Task: estimate the GGA-PBEsol result for ordered Nb0.5Ta1.5Si [Fmm2, No. 42] (in the unit cell of HfTa3Si2) (remark: doubtful).
Answer: ħω_p (directional average) 3.167 eV

Task: estimate the r²SCAN result for Sn2Mg [P-62m, No. 189].
Answer: ħω_p (directional average) 7.699 eV, in-plane Drude plasma frequency 7.889 eV, intraband plasma frequency ωp (E ∥ c) 7.304 eV, direction-averaged ρλ 9.571 10⁻¹⁶ Ω m², in-plane ρλ product 9.423 10⁻¹⁶ Ω m² and c-axis resistivity–mean free path product 9.883 10⁻¹⁶ Ω m²

Task: estimate the GGA-PBEsol result for CuNb3N [Pm-3m, No. 221].
Answer: ħω_p (directional average) 4.322 eV, direction-averaged ρλ 8.797 10⁻¹⁶ Ω m², Poisson's ratio (Hill) 0.352, polycrystalline P-wave velocity 6.258 km s⁻¹, vt (polycrystal) 2.994 km s⁻¹ and Debye temperature from elastic constants 411.4 K

Q: What does GGA-PBEsol give for BaSrZn2SiAl [P3m1] (remark: doubtful)?
A: The ħω_p (directional average) is 3.620 eV, the in-plane Drude plasma frequency is 4.388 eV, the intraband plasma frequency ωp (E ∥ c) is 0.893 eV and the c-axis resistivity–mean free path product is 102.6 10⁻¹⁶ Ω m².